First-principles data

1. Cs2Pt3Te2Se2 (space group Fmm2): r2SCAN with spin-orbit coupling spin splitting at the valence edge in r2SCAN 12 meV, Rashba coefficient of the valence edge in r2SCAN 0.13 eV Å, share of the valence edge's spins on one axis in r2SCAN 82 %, spin splitting at the conduction edge in r2SCAN 39 meV, valley splitting of the valence edge in r2SCAN 0.000 meV